Calculated properties

## trigonal Co3CuSn6 in #156
MACE-MPA-0 (machine-learned potential) results
aggregate shear-wave velocity V_S: 2.151 km/s
Debye temperature derived from elastic moduli: 267.5 K